Simulation summary

| Compound | Symmetry | Method | Relative coherence contribution to the lattice thermal conductivity at 300 K (BTE, HSE06) [%] | Anisotropy factor κ_lat(max)/κ_lat(min) at T = 300 K from the BTE with the HSE06 hybrid functional | HSE06 Boltzmann-transport lattice thermal conductivity κ_l along the poorest-conducting direction at 300 K [W/m·K] | HSE06-BTE average phonon linewidth normalized by frequency at 300 K [%] | Average lattice thermal conductivity at 300 K (HSE06) [W/m·K] | observed |
|---|---|---|---|---|---|---|---|---|
| 8H-zinc sulphide | P63mc | Boltzmann equation in the hybrid HSE06 | 1.44 | 1.34 | 23.70 | 1.92 | 29.0 | ZnS (phase not stated): thermal conductivity 0.27 W/(cm K) (300 K, pulse method) |
| Bi2GeO5 | Cmc21 | Boltzmann equation in the hybrid HSE06 | 30.44 | 1.61 | 1.05 | 5.16 | 1.32 | - |